First-principles data

Within transition-state theory on rev-vdW-DF2//r2SCAN+rVV10, the reaction [C5H8O2]H* + RuO4 → [C5H8O2]ORuO2(OH)* at a full inhibitor layer of pivalic acid (bound by tBuCOOH + OH* → C5H9O2* + H2O; 2.8 per nm²) on a-SiO2 with a surface OH coverage of 4.1 per nm² (1.45 nm² supercell, gas pressure 10 Pa) (remark: not checked against measurements; one patch of a glass that a learned potential made; the slab has a lower form; with estimated vibrations) is found to have an activation energy of the reaction from the adsorbed state, from the local Arrhenius slope at 250 °C of 1.25 eV, a log10 of the forward rate constant from the adsorbed state (s⁻¹) at 250 °C of 0.1, a log10(k_rev/s⁻¹) at 250 °C of -3.4 and a lg of the reactive collision probability at the surface at 250 °C of -12.0.